Calculated properties

V3WRe5Al in I4/mmm, (100) surface by r²SCAN → surface energy 3.33 J/m2
Ge$_{2}$TeI$_{2}$ in R$\bar{3}$m, no. 166, (01$\bar{1}$8) surface by r²SCAN+rVV10 → surface energy 0.22 J/m2
CNS$_{2}$F$_{5}$ in P$\bar{1}$, no. 2, (021) surface by r²SCAN+rVV10 → surface energy 0.11 J/m2
niobium nitride (Nb$_{2}$N$_{3}$) in Pnma, no. 62, (013) surface by LDA → surface energy 1.98 J/m2
hafnium tantalum nitride (HfTa$_{2}$N) in P4/nmm, no. 129, (111) surface by r²SCAN → surface energy 2.44 J/m2
InHf2ZrS6 in P-31m, (0001) surface by r²SCAN+rVV10 → surface energy 0.14 J/m2
vanadium oxide (V$_{3}$O$_{5}$) in Cmcm, no. 63, (023) surface by r²SCAN+rVV10 → surface energy 1.05 J/m2
Hf3TaWSi3N in P-31m, (11-20) surface by r²SCAN → surface energy 2.29 J/m2
CsPt$_{3}$Ga$_{4}$ intermetallic in R$\bar{3}$m, no. 166, (0001) surface by r²SCAN+rVV10 → surface energy 0.48 J/m2
TaFeSn intermetallic in F$\bar{4}$3m, no. 216, (110) surface by r²SCAN → surface energy 2.00 J/m2
vanadium nitride (V$_{9}$N$_{4}$) in R$\bar{3}$m, no. 166, (10$\bar{1}$2) surface by r²SCAN → surface energy 2.84 J/m2
CaYSi2Te6 in P21, (111) surface by r²SCAN+rVV10 (remark: perhaps lowered by a distortion) → surface energy 0.41 J/m2
TaRe intermetallic in Pm$\bar{3}$m, no. 221, (110) surface by r²SCAN → surface energy 3.46 J/m2
HfTa$_{2}$Co$_{2}$CuInSn$_{2}$ in Imm2, no. 44, (110) surface, without spin polarization by r²SCAN → surface energy 2.16 J/m2
CaAs$_{2}$O$_{6}$ in P6$_{3}$/mcm, no. 193, (10$\bar{1}$3) surface by r²SCAN → surface energy 0.92 J/m2
CaPbCu$_{6}$Al$_{8}$O$_{24}$ in Pm$\bar{3}$, no. 200, (110) surface by r²SCAN (remark: may be polar) → surface energy 1.53 J/m2
double perovskite Ba2ScTaO6 in Fm-3m, (100) surface by r²SCAN → surface energy 1.23 J/m2
Ra$_{28}$In$_{24}$OSe$_{19}$ in Cm, no. 8, (001) surface by r²SCAN+rVV10 → surface energy 0.36 J/m2
yttrium hafnium nitride (YHf$_{3}$N$_{5}$) in Cmcm, no. 63, (130) surface by GGA-PBEsol → surface energy 1.62 J/m2
lithium indium niobium oxide (Li$_{13}$InNb$_{14}$O$_{28}$) in R3, no. 146, (0001) surface by r²SCAN (remark: may be polar) → surface energy 1.07 J/m2
lanthanum scandium oxide (La$_{3}$Sc$_{5}$O$_{12}$) in Ia$\bar{3}$d, no. 230, (100) surface by r²SCAN → surface energy 1.31 J/m2
thallium hafnium oxide (Tl$_{4}$Hf$_{3}$O$_{12}$) in P$\bar{1}$, no. 2, (111) surface by r²SCAN → surface energy 0.73 J/m2
lithium magnesium fluoride (Li$_{2}$Mg$_{3}$F$_{8}$) in P4$_{3}$2$_{1}$2, no. 96, (101) surface by r²SCAN+rVV10 (remark: perhaps lowered by a distortion) → surface energy 0.49 J/m2
Sr2GaMoO5N in Cc, (010) surface by r²SCAN → surface energy 0.50 J/m2
BaAg$_{2}$SiS$_{4}$ in I222, no. 23, (101) surface by r²SCAN+rVV10 → surface energy 0.64 J/m2
Nb$_{3}$Ir intermetallic in Pm$\bar{3}$n, no. 223, (310) surface by r²SCAN → surface energy 2.84 J/m2
manganese aluminum silicide (MnAl$_{2}$Si) in P6$_{3}$/mmc, no. 194, (21$\bar{3}$0) surface by r²SCAN → surface energy 1.48 J/m2
NiSi$_{3}$P$_{4}$ in I$\bar{4}$2m, no. 121, (110) surface, without spin polarization by r²SCAN (remark: may be polar) → surface energy 0.96 J/m2
π-phase SnSe, (100) surface by r²SCAN+rVV10 (remark: perhaps lowered by a distortion) → surface energy 0.40 J/m2
WTeSe in Pnnm, no. 58, (100) surface by r²SCAN+rVV10 → surface energy 0.19 J/m2
lithium zinc aluminum antimonide (LiZnAlSb$_{2}$) in P$\bar{4}$m2, no. 115, (113) surface by r²SCAN → surface energy 0.54 J/m2
half-Heusler ScAuPb, (100) surface by r²SCAN (remark: may be polar) → surface energy 1.32 J/m2